Calculated properties

bare Ru(0001) slab, H2 adsorbed on a full inhibitor layer of (diethylamino)trimethylsilane (bound by SiMe3(NEt2) → SiC7H18N* + ½ H2; 1.9 per nm²), cell footprint 1.57 nm²
functional: r²SCAN+rVV10
remark: includes a rearrangement of the surface; the adsorbed molecule has a nearly broken bond
change in the cell's dipole moment on adsorption (positive if its positive end points outward): -0.22 e Å
change in work function upon adsorption: 0.26 eV
zero-point vibrational energy correction to E_ads: 0.11 eV
entropy of adsorption in the harmonic approximation at 250 °C and 1 bar: -112 J/(mol K)

bare Cu(111) slab, reaction Mo(PhEt)2 → C16H19Mo* + H* (by C-H scission; Mo(PhEt)2 = bis(ethylbenzene)molybdenum), cell footprint 1.48 nm²
functional: r²SCAN+rVV10
remark: this method missed its lab check on barriers; a structure isn't fully relaxed; the path was followed in a higher electronic state; the saddle may be that of another motion
transition-state energy referenced to the reactants at infinite separation: 0.00 eV

clean TiN(100), reaction MoCl5 → MoCl4* + Cl* at a full inhibitor layer of phenylphosphonic acid (bound by PhPO3H2 → PC6H6O3* + ½ H2; 4.5 per nm²), cell footprint 1.78 nm²
functional: r²SCAN+rVV10
interatomic distance between the reacting molybdenum and chlorine atoms at the transition state: 3.08 angstrom
interatomic distance between the reacting chlorine and titanium atoms at the transition state: 2.42 angstrom

bare W(110) slab, HfCl4 adsorbed on a full inhibitor layer of imidazole (bound by imidazole → C3H3N2* + ½ H2; 6.1 per nm²), less one molecule per cell,, cell footprint 1.48 nm²
functional: r²SCAN+rVV10
remark: the inhibitors move aside, over an unknown barrier
shortest Cl–H distance between the molecule and an inhibitor (Cl in the molecule, H in the inhibitor): 2.50 angstrom
shortest Hf–N distance between the molecule and an inhibitor (Hf in the molecule, N in the inhibitor): 2.42 angstrom
shortest Hf–C distance between the molecule and an inhibitor (Hf in the molecule, C in the inhibitor): 2.43 angstrom
precursor Hf height above the top non-hydrogen atom of the undisturbed layer: 0.4 angstrom
adsorbate net charge from Bader analysis: -0.29 e

a-HfO2 with 6.7 F/nm², reaction F* + Hf(MeCp)2Me(OMe) → Me* + Hf(MeCp)2F(OMe) (Hf(MeCp)2Me(OMe) = methoxo(methyl)bis(methylcyclopentadienyl)hafnium), 1.19 nm² supercell, gas pressure 10 Pa
functional: transition-state theory on rev-vdW-DF2//r²SCAN+rVV10
remark: this method missed its lab check on sticking probabilities; a lower path may exist; one patch of a glass that a learned potential made; the slab has a lower form; with estimated vibrations
log10 of the net rate per site in s⁻¹ at 150 °C, ignoring competing reactions: -3.5
log10 of the net rate per site in s⁻¹ at 250 °C, ignoring competing reactions: -2.6
log10 of the net rate per site in s⁻¹ at 350 °C, ignoring competing reactions: -2.6
log10 of the net rate per site in s⁻¹ at 450 °C, ignoring competing reactions: -2.5

Si0.5Ge0.5(100) carrying OH on the Si and H on the Ge of each dimer, alternately on either side of the row, HfCl4 adsorbed on a full inhibitor layer of (dimethylamino)trimethylsilane (bound by SiMe3(NMe2) + H* → SiC3H9* + C2H7N; 3.3 per nm²), cell footprint 1.22 nm²
functional: rev-vdW-DF2//r²SCAN+rVV10
remark: not checked against measurements; one random arrangement of the alloy
adsorption energy of the intact molecule, negative when bound: -0.30 eV

amorphous Si3N4 with F and NH surface densities of 4.3 and 4.3 nm⁻², respectively, tricarbonyl(2,3-dimethylbutadiene)ruthenium adsorbed, cell footprint 1.16 nm²
functional: ωB97M-V//r²SCAN+rVV10
remark: not checked against measurements; one patch of a glass that a learned potential made; the slab has a lower form
adsorption energy of the intact molecule, negative when bound: -0.88 eV

Si(100)-(2×1), with one NH2 and one H on each dimer, and every NH2 on the same side of the row, tetrakis(ethylmethylamido)hafnium adsorbed, 1.18 nm² cell
functional: r²SCAN+rVV10
remark: not checked against measurements; crowded by its periodic images
adsorption energy of the intact molecule, negative when bound: -0.98 eV

bare Mo(110), reaction Mo(cht)(CO)3 → Mo(cht)(CO)3* (between the inhibitors; Mo(cht)(CO)3 = tricarbonyl(cycloheptatriene)molybdenum) at a full inhibitor layer of bis(dimethylamino)dimethylsilane (bound by SiMe2(NMe2)2 → SiC6H17N2* + ½ H2; 2.0 per nm²), 1.54 nm² cell, gas at 10 Pa
functional: transition-state theory on r²SCAN+rVV10
remark: not checked against measurements; from a constrained structure, not a true saddle; the inhibitors move aside, over an unknown barrier; the top may be a constrained point on the way into the layer; with estimated vibrations
lg(A/s⁻¹) for the forward reaction of the adsorbed reactant, T = 250 °C: 10.1

non-crystalline RuO2 skin on Ru(0001) carrying 3.8 OH groups per nm² (native oxide of ruthenium, modelled), reaction HfCp2Cl2 → Hf(C5H5)Cl2* + C5H5* (with further changes of bonds; HfCp2Cl2 = dichlorobis(cyclopentadienyl)hafnium), cell footprint 1.57 nm²
functional: optB88-vdW//r²SCAN+rVV10
remark: not checked against measurements; its electronic state is in doubt; one patch of a glass that a learned potential made; other bonds change too
final-state energy with products adsorbed, relative to reactants at infinite separation: -1.77 eV

pristine amorphous Al2O3, reaction [C6H6N]* + Ru(tmm)(CO)3 → [C6H6N]Ru(tmm)(CO)2* + CO (Ru(tmm)(CO)3 = tricarbonyl(trimethylenemethane)ruthenium) at a full inhibitor layer of aniline (bound by aniline → C6H6N* + H*; 2.7 per nm²), cell footprint 1.11 nm²
functional: r²SCAN+rVV10
remark: not checked against measurements; an unconfirmed saddle; one patch of a glass that a learned potential made
transition-state energy referenced to the reactants at infinite separation: 1.25 eV
reaction barrier from the adsorbed state: 2.23 eV

clean C54-TiSi2(001) surface, reaction Hf(NMe2)4 → C8H23HfN4* + H* (by C-H scission; Hf(NMe2)4 = tetrakis(dimethylamido)hafnium) at a full inhibitor layer of butanal (bound by butanal → C4H7O* + H*; 3.8 per nm²), less one molecule per cell,, 1.57 nm² supercell, gas pressure 10 Pa
functional: transition-state theory on rev-vdW-DF2//r²SCAN+rVV10
remark: not checked against measurements; the inhibitors move aside, over an unknown barrier; the slab has a lower form; with estimated vibrations
Arrhenius activation energy of the reaction from the adsorbed state at 250 °C: 1.16 eV
log10(k/s⁻¹) from the adsorbed state at 250 °C: -3.2
log10 of the reactive sticking probability at 250 °C: -13.8

bare Co(0001) slab, reaction Mo(PhEt)2 → Mo(PhEt)* + PhEt* (Mo(PhEt)2 = bis(ethylbenzene)molybdenum), cell footprint 1.47 nm²
functional: rev-vdW-DF2//r²SCAN+rVV10
remark: r2SCAN+rVV10 missed its lab check on barriers; from a constrained structure, not a true saddle; the adsorbed molecule has a nearly broken bond
reaction barrier from the adsorbed state: 0.20 eV

alpha-cristobalite SiO2(101) with a surface Cl concentration of 4.9 atoms nm⁻², reaction Cl* + Hf(MeCp)2Me(OMe) → OMe* + Hf(MeCp)2MeCl (Hf(MeCp)2Me(OMe) = methoxo(methyl)bis(methylcyclopentadienyl)hafnium), cell footprint 1.63 nm²
functional: rev-vdW-DF2//r²SCAN+rVV10
remark: r2SCAN+rVV10 missed its lab check on barriers; a higher saddle may lie on the way; an unconfirmed saddle
reaction barrier from the adsorbed state: 0.91 eV
transition-state energy referenced to the reactants at infinite separation: 0.34 eV